With r2SCAN+rVV10, we obtain for rock-salt ZnO co-doped with 16.7 at.% Na and 16.7 at.% Al (cation basis) (0 GPa, Zn32Na8Al8O48 quasirandom supercell, single configuration) (remark: the same calculation in HSE06 missed its lab check) a calculated E_g (counting any defect levels) of 2.18 eV.
With HSE06 on r2SCAN+rVV10 geometries, we obtain for polar orthorhombic (Pca21) Hf0.5Zr0.5O2 with Ge on 6.25% of the cation sites ((001) film at -3% biaxial strain, one quasi-random Hf15Zr15Ge2O64 cell, lowest unconstrained path found for polarization reversal in 32 formula units) a calculated E_g (at the transition state) of 5.58 eV.
Calculations on the 180° domain wall on (31-40) in wurtzite InN (an IDB* with a kink every 3½ cells, whose step moves those kinks, at +2% biaxial strain across the polar axis) with r2SCAN+rVV10 (remark: not checked against measurements; one structure has almost no gap; small changes of the gap are unreliable) yield a calculated E_g (of a single domain, on the supercell's k-mesh) of 0.12 eV, a calculated E_g (with the walls, on the supercell's k-mesh) of 0.01 eV, a ΔE_VBM relative to a single domain of 0.08 eV and a ΔE_CBM (vs. single domain) of -0.02 eV.
With HSE06 on r2SCAN+rVV10 geometries, we obtain for polar orthorhombic (Pca21) ZrO2 with Fe on 6.25% of the cation sites and compensating vacancies on 1.56% of the O sites (stress-free, single Zr30Fe2O63 special quasirandom structure, collective polarization reversal through the nonpolar tetragonal intermediate) a calculated E_g (at the transition state) of 4.00 eV.
With DFT (PBEsol), we obtain for layered hexagonal (held flat) AlN with Lu on 33.3% of the cation sites (clamped to the wurtzite phase's (0001) plane at +1% biaxial strain, one quasi-random Al32Lu16N48 cell) (remark: the same calculation in HSE06 missed its lab check) a calculated E_g (counting any defect levels) of 1.30 eV.
Calculations on polar orthorhombic (Pca21) ZrO2 with Lu on 6.25% of the cation sites and Nb on 6.25% of the cation sites (stress-free, one quasi-random Zr28Lu2Nb2O64 cell, uniform polarization reversal with the polar and spacer layers swapping roles) with HSE06 on r2SCAN+rVV10 geometries (remark: the band's highest image may be no saddle; another path to the same state is lower) yield a calculated E_g (at the transition state) of 5.17 eV.
Calculations on a 5-layer stack of WSe2 in AbA BcB AbA BcB CbC stacking (stacking listed bottom to top, anions in uppercase) with optB86b-vdW (remark: not checked against measurements) yield a calculated E_g of 1.08 eV.
Calculations on Ti-doped rocksalt ZnO with Ti on 2.08% of cation sites and charge-compensating cation vacancies on 2.08% (0 GPa, Zn46TiO48 quasirandom supercell, single configuration) with HSE06 on r2SCAN+rVV10 geometries (remark: this method missed its lab check) yield a calculated E_g (counting any defect levels) of 2.84 eV.
With DFT (r2SCAN), we obtain for t-phase HfO2 (P42/nmc) with 6.25% Y (cation-site basis) and 1.56% compensating O vacancies (O-site basis) (on a (111) polar-phase template at +3% epitaxial strain, in its own energetically favored orientation, one Hf30Y2O63 quasirandom configuration) (remark: not checked against measurements; the tetragonal cell is distorted, and is tetragonal only on average) a calculated E_g (counting any defect levels) of 4.76 eV.
With HSE06 on r2SCAN+rVV10 geometries, we obtain for polar o-ZrO2 with 6.25% of the cations replaced by Ge ((111) layer, 0% biaxial strain, one quasi-random Zr30Ge2O64 structure, lowest polarization-inversion path found with no constraint on the path, 32 formula units) a calculated E_g (at the transition state) of 5.59 eV.
With HSE06 on r2SCAN+rVV10 geometries, we obtain for wurtzite-type GaN substituted with magnesium on 12.5% of the cation sites and compensating nitrogen vacancies on 4.17% of the nitrogen sites (0 GPa, Ga42Mg6N46 quasirandom supercell, single configuration) (remark: this method missed its lab check) a calculated E_g (counting any defect levels) of 1.43 eV.
With HSE06 on r2SCAN+rVV10 geometries, we obtain for layered hexagonal GaN doped with 8.33 cat% Yb, held flat (0 GPa, Ga44Yb4N48 quasirandom supercell, single configuration) (remark: this method missed its lab check; 4f levels left out) a calculated E_g (counting any defect levels) of 2.60 eV.